Simulation summary

At the r²SCAN level, K2AgCoF6 (space group Fm-3m) shows a D_calc of 4.11 g/cc, a decomposition energy ΔEd (compound minus competing phases) of -9 meV per atom and an energy of cohesion of 3.85 eV atom⁻¹.
At the r²SCAN level, ordered SrHf0.5Ti0.5O3 (space group P2_1/c) shows a D_calc of 6.46 g/cc and an energy of cohesion of 6.71 eV atom⁻¹.
At the r²SCAN+D4 level, LiCuGe3Te4 (space group R3m) shows a D_calc of 5.88 g/cc and a decomposition energy ΔEd (compound minus competing phases) of 91 meV per atom.
According to r²SCAN, ThOs2Si2 (space group I4/mmm) has a D_calc of 12.75 g/cc, a decomposition energy ΔEd (compound minus competing phases) of -146 meV per atom, an energy of cohesion of 7.13 eV atom⁻¹ and a DOS at the Fermi level of 0.49 per eV per atom.
At the PBE level, RbAgNd2Se4 (space group Cmcm) shows a D_calc of 5.53 g/cc and a decomposition energy ΔEd (compound minus competing phases) of 3 meV per atom.
At the r²SCAN+rVV10 level, PdICl (space group Pc) shows a D_calc of 5.55 g/cc, a decomposition energy ΔEd (compound minus competing phases) of 30 meV per atom and an energy of cohesion of 2.87 eV atom⁻¹.
According to r²SCAN+rVV10, Sr2Pt5O12 (space group P-1) has a D_calc of 8.20 g/cc, a decomposition energy ΔEd (compound minus competing phases) of 40 meV per atom and an energy of cohesion of 4.83 eV atom⁻¹.
According to r²SCAN+rVV10, ordered Cs0.5Rb0.5PaS3 (space group Fm-3m) has a D_calc of 5.00 g/cc, a decomposition energy ΔEd (compound minus competing phases) of 1 meV per atom and an energy of cohesion of 5.20 eV atom⁻¹.